DFT results

We ran DFT (PBEsol) on orthorhombic lanthanum manganese iron silicide La₄Mn₃FeSi₄ (Pmm2) (+1.5% isotropic strain within the (001) plane) and found that its density of states within about 0.4 eV of the Fermi level is 0.928 states/eV per atom, its spin polarisation near the Fermi level is -37.66 %, its largest spin moment on one atom is 1.809 μB, its energy relative to the unstrained cell is 2.512 meV/atom and its mean in-plane stress, positive in tension is 1.233 GPa.
We ran LAK on Hf3WTi2N6 (C2/m) and found that its density of states within about 0.4 eV of the Fermi level is 0.407 states/eV per atom.
We ran DFT (LDA) on hexagonal titanium germanide Ti₅Ge₃ (P6₃/mcm) (uniaxial [1-100] strain of -3%) and found that its density of states within about 0.4 eV of the Fermi level is 0.741 states/eV per atom.
We ran DFT (r2SCAN) on orthorhombic hafnium niobium titanium oxide HfNbTi₂O₈ (Pmmm) (remark: doubtful) and found that its density of states within about 0.4 eV of the Fermi level is 0.298 states/eV per atom and its spin polarisation near the Fermi level is 32.05 %.